r2SCAN on HSE06 geometries run on HZO (Pc, #7), nitrogen–yttrium defect pair (N_O–Y_Zr), polar orthorhombic phase, Hf and Zr in alternate (001) planes, charge +1, spin 1/2, on the O site with 2 Hf and 1 Zr at a mean 2.11 Å, about C1 symmetry, nucleus: Hf with 6 O at 2.07 to 2.29 Å and 1 N at 2.23 Å, 2.23 Å from the atom with the most spin (remark: the isotropic part lacks core polarization) finished: A_iso(¹⁷⁷Hf) = 4.54 MHz, ¹⁷⁷Hf anisotropic hyperfine parameter b (A∥ = a + 2b) = 4.04 MHz
DD-PBE0 on HSE06 geometries run on HfO2 (Pca21), Mg on Hf's site next to Ti on Hf's site, charge -1, spin 1/2, about C1 symmetry, nucleus: Hf with 7 O at 2.03 to 2.27 Å, 2.24 Å from the atom with the most spin (remark: this charge is never the stable one; the electron may be partly the host's own; the isotropic part lacks core polarization) finished: A_iso(¹⁷⁷Hf) = -15.7 MHz, ¹⁷⁷Hf anisotropic hyperfine parameter b (A∥ = a + 2b) = -0.69 MHz
r2SCAN on HSE06 geometries run on zircon-type hafnium orthosilicate, boron–titanium defect pair (B_Si–Ti_Hf), charge 0, spin 1/2, about Cs symmetry, nucleus: Hf with 8 O at 2.09 to 2.31 Å, 2.31 Å from the atom with the most spin (remark: hardly checked against measurements for such a metal; a lower, rearranged state exists; the isotropic part lacks core polarization) finished: A_iso(¹⁷⁷Hf) = -14.5 MHz, ¹⁷⁷Hf anisotropic hyperfine parameter b (A∥ = a + 2b) = -0.60 MHz